H-passivated Si(111) surface with one H bonded to each top-layer Si, band of the C-H stretch of CH2 bonded to C and N (the higher in wavenumber of 2 such; 3 modes per cell) at the reacting site after the step Si-H* + Hf(NEtMe)4 → Si-Hf(NEtMe)3* + HNEtMe, 1.2 nm² cell / GGA-PBEsol (remark: the product may have lower forms) / intensity-weighted mean harmonic frequency: 2972 cm⁻¹
Hf2PbC MAX phase, r2SCAN structure / r2SCAN meta-GGA / product of bulk resistivity and electron mean free path for current along a, with constant mean free path: 9.97 ×10⁻¹⁶ Ω m² / resistivity–mean free path product for transport along c, constant-λ approximation: 38.2 ×10⁻¹⁶ Ω m² / ρ_0λ from the directionally averaged conductivity in the constant-mean-free-path approximation: 13.2 ×10⁻¹⁶ Ω m²
a-InGaO (In:Ga = 1:1), hydroxyl's H at an O vacancy holding two H (charge +2) / HSE06 on r2SCAN geometries (remark: such values missed their lab check, which had only other elements; a learned potential made the glass; some sites aren't minima in HSE06) / ²H nuclear quadrupole coupling constant C_Q (mean absolute value, 4 sites): 0.244 MHz / smallest absolute ²H quadrupole coupling constant C_Q among 4 sites: 0.191 MHz / maximum magnitude of the ²H quadrupolar coupling constant C_Q over 4 sites: 0.284 MHz / spread (1 s.d.) in the absolute value of the nuclear quadrupole coupling constant C_Q of ²H among 4 sites: 0.039 MHz
Cu(111) (clean surface), reaction [C6H6N]* + RuCp2 → C5H5* + [C6H6N]Ru(C5H5) (RuCp2 = bis(cyclopentadienyl)ruthenium) at a full inhibitor layer of aniline (bound by aniline → C6H6N* + ½ H2; 5.4 per nm²), less one molecule per cell,, 1.48 nm² cell, gas at 10 Pa / transition-state theory on r2SCAN+rVV10 (remark: not checked against measurements; a higher saddle may lie on the way; a lower path may exist; an inhibitor lifts off the surface, over an unknown barrier; from a constrained structure, not a true saddle; with estimated vibrations) / log10 of the pre-exponential factor for the reaction from the adsorbed state in s⁻¹ at 250 °C: 12.7 / log10 of the surface reaction rate constant relative to the adsorbed state, k in s⁻¹, T = 250 °C: -24.9
the gas-phase dissociation Nb(OH) → Nb + OH / PBE0-D3(BJ)//ωB97X-D3(BJ) (remark: not checked against measurements) / D_0: 4.58 eV
fluorinated β-Ga2O3(010), with 11.6 F per nm², reaction Ga* + 3 F* + 2 Ga(NMe2)3(g) → Ga vacancy + 3 GaF(NMe2)2(g) at a top Ga atom (originally bonded to 3 F and 2 O), 1.37 nm² cell / r2SCAN+rVV10 (remark: this method missed its lab check on which materials etch; the surface is metastable, as it has a lower form) / overall reaction energy per removed atom: 4.27 eV
the second transition state in the aqueous cleavage of the Si-N bond of Si(NHSiH3)(OH)2-NHSiH3 (a cluster model of silicon nitride) by OH⁻, 3 further explicit waters, etchant at 1 mol/L, associative path; at this point: H transfer / B3LYP-D4/C-PCM / length of the Si–N bond to the leaving group: 1.951 Å / imag. freq. (abs. value): 1079 cm⁻¹
hydroxylated monoclinic ZrO2(-111), with 4.5 bridging OH per nm², reaction O-H* + Ru(chd)(CO)3 → O-Ru(CO)3(chd·H)* (Ru(chd)(CO)3 = tricarbonyl(1,3-cyclohexadiene)ruthenium), 1.33 nm² cell, gas at 10 Pa / transition-state theory on r2SCAN+rVV10 (remark: this method missed its lab check on sticking probabilities; a lower path may exist; the product can fall back, so it assumes a further step that takes 1 s; with estimated vibrations) / log10 of the site-normalised net rate (s⁻¹) at 150 °C, parallel reactions not considered: -18.2 / log10 of the site-normalised net rate (s⁻¹) at 250 °C, parallel reactions not considered: -15.3 / log10 of the site-normalised net rate (s⁻¹) at 350 °C, parallel reactions not considered: -13.7 / log10 of the site-normalised net rate (s⁻¹) at 450 °C, parallel reactions not considered: -13.8
α-quartz SiO2(0001) with 9.7 F per nm², recoil ejection of SiF2 from the surface, kick along the outward normal to the group SiF2 as a whole, which has 2 Si-O bonds to the surface and whose Si lies 1.29 Å below the highest atom, 1.44 nm² cell at 0 K / r2SCAN molecular dynamics (remark: not checked against measurements) / est. post-escape outward K.E. of SiF2O (recoil energy 18.81 eV): 0.74 eV
surface reaction CCHCH(O)CHCC_ads → CCHCH(O)CCC_ads + H_ads on single-crystal Ru(10-11) / rev-vdW-DF2 / transition-state C–H bond length for the bond being broken: 1.56 Å / magnitude of the imaginary frequency at the transition state in the rigid-slab approximation: 896 cm⁻¹ / net adsorbate charge at the transition state from Bader analysis: -1.82 e / zero-point energy correction to the forward activation energy: -0.18 eV
a-In–Ga–Zn–O with cation ratio In:Ga:Zn = 3:2:1, In atom (neighbours O at 2.02, 2.10, 2.10 and 2.16 Å; nearest metal In at 3.34 Å; 4.11 Å from the defect) at an O vacancy (charge +1; the missing O was bonded to 3 In and 1 Ga; nearest metals In at 1.6 Å, Ga at 2.0 Å, In at 2.5 Å, In at 2.7 Å and Zn at 3.3 Å) / r2SCAN meta-GGA (remark: a learned potential made the glass; it may ionize in a larger cell; this form is never the stable one in HSE06) / s-like net spin within the atom's PAW radius: 0.016 electrons / p-projected spin density integrated over the atomic PAW sphere: 0.002 electrons / local d spin magnetization in the PAW sphere: 0.000 electrons
a-In–Ga–Zn–O with cation ratio In:Ga:Zn = 3:1:2, In atom (bonded to 6 O; 2.68 Å from the defect) at interstitial H (charge -1; as a hydroxyl; nearest metals Ga at 2.3 Å, In at 2.7 Å, In at 2.7 Å, Zn at 3.1 Å and In at 3.2 Å) / r2SCAN meta-GGA (remark: such values missed their lab check, which had only other elements; a learned potential made the glass; metals trap two of the electrons, and in HSE06 such forms are almost never as stable as charge +1; includes a lasting rearrangement of the glass) / quadrupole coupling constant C_Q of ¹¹⁵In: 178 MHz / EFG asymmetry parameter η: 0.65
gamma-InSe, point defect Al_i / DD-RSH-CAM (remark: a lower state may be missing; a further charge may be stable; a charge may not be stable; the guest may have taken a host atom's site; this method missed its lab check) / most positive stable charge state: 1 e
interstitial H near the interface of amorphous Al2O3 on amorphous In3GaZn2O8, 3.6 Å into the amorphous In3GaZn2O8 from interface 2, bonded to 1 O at charge +1, bonded to 1 In + 1 Zn at charge -1 / HISS (remark: one site in one model; shallow levels aren't counted) / equilibrium charge state over the entire bandgap of amorphous In3GaZn2O8: 1 e
amorphous InGaZnO4, H atom (neighbours Ga at 1.63 Å (which has 3 O), Zn at 1.77 Å (3 O); nearest O at 2.70 and 2.71 Å) at an O vacancy holding one H (charge 0; as H on metal; the missing O was bonded to 2 Ga and 1 Zn; nearest metals Zn at 1.8 Å, Ga at 1.9 Å, Ga at 1.9 Å, Zn at 3.2 Å and In at 3.3 Å) / HSE06 on r2SCAN geometries (remark: a learned potential made the glass; it may ionize in a larger cell; this form is never the stable one in HSE06) / s-like net spin within the atom's PAW radius: 0.023 electrons
HfO2, oxygen recoil atom, monoclinic baddeleyite structure, axes a < b < c, β = 99°, bonded to 4 Hf, 192-atom cell at 0 K, kicked about 3° off the line of one of its bonds, towards that neighbour, 3° from pointing at a bonded neighbour, 53° from the c axis, on a line that passes 0.1 Å from the Hf atom 2.1 Å ahead, one trajectory after a recoil of 35.7 eV / r2SCAN molecular dynamics (remark: the pseudopotentials are a few % off in the closest collision) / excess potential energy over the defect-free crystal at t = 2.71 fs: 4.89 eV / excess potential energy over the defect-free crystal at t = 3.81 fs: 12.98 eV / excess potential energy over the defect-free crystal at t = 5.58 fs: 31.67 eV / excess potential energy over the defect-free crystal at t = 8.49 fs: 10.94 eV / excess potential energy over the defect-free crystal at t = 12.57 fs: 0.93 eV / excess potential energy over the defect-free crystal at t = 18.44 fs: 7.60 eV
reaction of HF with GeCl(OH)2–OGeH3 (model compound for GeO2) that cleaves the Ge–O linkage in aqueous solution, 3 further explicit waters, etchant at 1 mol/L, associative path / PBE0-D3(BJ)/SMD//B3LYP-D4 (remark: this method missed its lab check) / ΔG‡ at 25 °C (maximum rise in G from the reactants or any prior minimum): 37.3 kJ/mol / log10(k_Eyring/s⁻¹) per bond at 25 °C with 1 mol/L etchant: 6.3
lone aluminum adatom at a B step on Al(111) whose edge has indium in every second site / transition-state theory on RPBE with r2SCAN+rVV10's prefactor (remark: the same calculation in r2SCAN+rVV10 missed its lab check on barriers; the adatom is metastable, as it's lower once it enters or rearranges the surface; the added element's arrangement is assumed) / hop-over (roll-over) step-descent rate per path at 25 °C: 25000 s⁻¹ / hop-over (roll-over) step-descent rate per path at 100 °C: 1e+06 s⁻¹ / hop-over (roll-over) step-descent rate per path at 250 °C: 7.1e+07 s⁻¹ / hop-over (roll-over) step-descent rate per path at 400 °C: 7.4e+08 s⁻¹
gas-phase EI fragmentation pathway MoH2F3 + e⁻ → MoHF3 + H⁺ + 2e⁻ / r2SCAN-D4//ωB97X-D3(BJ) (remark: not checked against measurements) / reaction threshold energy from thermochemistry at 0 K: 15.40 eV
NH-terminated TiN(111) (a full NH monolayer on the sites of the next N layer), Mo(CO)6 adsorbed, 0.93 nm² cell / r2SCAN+rVV10 / supercell dipole moment change due to adsorption, positive when the positive end points to the vacuum: -0.28 e Å / adsorption-induced change in work function, ΔW: 0.53 eV / zero-point correction to the adsorption energy, ΔE_ZPE: -0.01 eV / harmonic ΔS of adsorption at 250 °C and 1 bar: -161 J/(mol K)
dissociative electron attachment to gas-phase SiH2BrI yielding Br⁻ and SiH2I / CCSD(T)//ωB97X-D3(BJ) (remark: not checked against measurements) / reaction threshold energy from thermochemistry at 0 K: 0.56 eV
C2/m β-Ga2O3 with 1.67% W substitution on the Ga sublattice (6.3×10²⁰ dopants/cm³), periodic array of neutral dopants, site beside 6 O, at the undoped r2SCAN lattice, site symmetry m, no spin-orbit coupling / LAK on r2SCAN geometries (remark: not checked against measurements; dopant states pin the Fermi level, so the carrier count is an estimate) / calculated mean energy of the majority-spin W d level in the gap (above the valence band edge): 3.00 eV / calculated bottom of the majority-spin W d level in the gap (above the valence band edge): 2.99 eV / calculated top of the majority-spin W d level in the gap (above the valence band edge): 3.00 eV / filling of the majority-spin W d level in the gap: 100 % / share on W of the majority-spin W d level in the gap: 80 %
H_i in a-In-Ga-O (In:Ga = 2:1) / HSE06 (relaxed in HSE06) (remark: a learned potential made the glass; not checked against measurements; only 12 of 32 sites gave a value; in r2SCAN it would probably ionise first at some sites; a larger cell would probably lower r2SCAN's barrier at most sites) / σ_sites of the minimum single-hop barrier for H moving from a metal to a hydroxyl, q = -1: 0.54 eV
Al(N(CH3)2)2Cl* → Al(N(CH3)2)2* + Cl* on the Al-terminated RuAl(100) surface / r2SCAN+rVV10//rev-vdW-DF2 (remark: this method puts whole depositions too far uphill) / reaction energy E_rxn, non-interacting separate adsorbates: 0.76 eV
HCOOH adsorbed on Mo(110) already carrying 2.7 CH2CHCH2 adsorbates per square nanometre, 1.12 nm² cell / RPBE//rev-vdW-DF2 (remark: the same calculation in rev-vdW-DF2 missed its lab check on clean surfaces) / surface binding energy of the adsorbate, E_b (negative if bound): -0.20 eV / change in E_ads with respect to the pristine surface (positive = less strongly bound): 0.47 eV
reaction of the OH⁻ anion with SiF3–OSi(OH)2F (model compound for SiO2) that cleaves the Si–O linkage in water, 3 further explicit waters, etchant at 1 mol/L, associative path / ωB97M-V/SMD//B3LYP-D4 (remark: this method missed its lab check) / electronic energy of the fourth transition state relative to the separated reactants (Si-O breaks and 3 H transfers): -115.2 kJ/mol / electronic energy ΔE of the product complex referenced to the free reactants: -179.8 kJ/mol
reaction Ti(CH3CH(CH3)O)4* + H* → Ti(CH3CH(CH3)O)3* + CH3CH(CH3)OH* on Si-terminated C49-TiSi2(021) (axes a < c < b) / harmonic transition-state theory on rev-vdW-DF2 (remark: this method missed its lab check on barriers; the saddle is only one stage's, and another may be higher; a lower path, on which other bonds change too, may exist; DFT didn't follow the whole path) / log10 of the forward rate constant in site⁻¹ s⁻¹ at 200 °C and unit coverages: -7.5 / log10 of the forward rate constant in site⁻¹ s⁻¹ at 300 °C and unit coverages: -3.8 / log10 of the forward rate constant in site⁻¹ s⁻¹ at 400 °C and unit coverages: -1.2 / log10 of the reverse rate coefficient in s⁻¹ per surface site at 300 °C, for unit coverages of the reacting species: 1.7
H_i in a-In-Ga-Zn-O (In:Ga:Zn = 10:1:1), charge +1, as a hydroxyl whose O is bonded to Zn at 2.12 Å, In at 2.19 Å, In at 2.20 Å, with the next O 2.13 Å from H / r2SCAN meta-GGA (remark: a learned potential made the glass; this method's wavenumbers just missed their lab check) / harmonic vibrational frequency of the O-H stretch: 3450 cm⁻¹ / O-H bond length: 0.982 Å / Bader charge on H: 0.61 e
(111) surface of gold carrying 0.9 Cl per nm² on the terrace, etch step *AuCl + *Cl → AuCl2(g) (the Au is an adatom, and takes Cl from the terrace), 1.16 nm² cell / RPBE//r2SCAN+rVV10 (remark: not checked against measurements; the open-shell product is less sure) / reaction energy including product desorption: 0.51 eV / product desorption energy: 1.26 eV
La- and F-doped o-ZrO2 (Pca2₁), La on 6.25% of cation sites and F on 3.12% of anion sites, stress-free, one quasi-random Zr30La2O62F2 cell / r2SCAN meta-GGA (remark: not checked against measurements) / mean electronic dielectric constant: 4.93
Zr2Si (I4/mcm), Si vacancy / GGA-PBEsol (remark: the same calculation in r2SCAN missed its lab check on diffusion in compounds) / E_f,eff (300 °C, stoichiometric composition): 2.44 eV
the aqueous cleavage of the Si-Si bond of Si(SiH3)(OH)F-SiH3 (a cluster model of silicon) by water, 3 further explicit waters, in pure water, an alternative to the lowest path found, associative path / ωB97M-V/C-PCM//B3LYP-D4 (remark: this method missed its lab check) / ΔG‡ at 25 °C (maximum rise in G from the reactants or any prior minimum): 94.7 kJ/mol